First-principles data

An O atom (bonded to 2 In, 1 Ga and 1 Zn; 2.68 Å from the defect) at an O vacancy (charge 0; the missing O was bonded to 2 In and 2 Ga; nearest metals Ga at 1.6 Å, In at 1.8 Å, In at 2.5 Å, Ga at 2.8 Å and Zn at 2.9 Å) in amorphous 2:3:1 indium-gallium-zinc oxide was studied in r²SCAN (remark: such values missed their lab check; a learned potential made the glass), where its ¹⁷O quadrupolar coupling constant C_Q equals 4.76 MHz and its EFG asymmetry parameter η equals 0.40.
An O atom (bonded to 2 In and 2 Zn; 3.19 Å from the defect) at interstitial H (charge -1; as H on metal; nearest metals Zn at 1.6 Å, In at 1.9 Å, Ga at 3.4 Å, Zn at 3.5 Å and Zn at 3.5 Å) in amorphous In-Ga-Zn oxide (In:Ga:Zn = 2:1:2) was studied in HSE06 on r2SCAN geometries (remark: such values missed their lab check; a learned potential made the glass; usually not the lowest form at this charge), where its ¹⁷O quadrupolar coupling constant C_Q equals 1.03 MHz.
Within HSE06 on r2SCAN geometries, an O atom (bonded to 3 Ga; 3.18 Å from the defect) at interstitial H (charge -1; as H on metal; nearest metals Ga at 1.5 Å, Ga at 2.7 Å, Ga at 2.8 Å, Ga at 2.9 Å and Ga at 3.1 Å) in amorphous oxide of In and Ga in the atomic ratio 1:5 (remark: such values missed their lab check; a learned potential made the glass; usually not the lowest form at this charge) is found to have a ¹⁷O quadrupolar coupling constant C_Q of 5.86 MHz.
An O atom (bonded to 3 In and 1 Zn; 2.58 Å from the defect) at an O vacancy with one H 2.1 Å away (charge -1; as H on metal; the missing O was bonded to 3 In and 1 Zn; the metals nearest to the vacant site are In at 1.6 Å, In at 1.8 Å, Zn at 2.4 Å, In at 2.8 Å and In at 3.5 Å) in amorphous 10:1:1 indium-gallium-zinc oxide was studied in HSE06 on r2SCAN geometries (remark: such values missed their lab check; a learned potential made the glass; it may ionize in a larger cell; metals trap two of the electrons, and in HSE06 such forms are almost never as stable as charge +1), where its ¹⁷O quadrupolar coupling constant C_Q equals -2.97 MHz.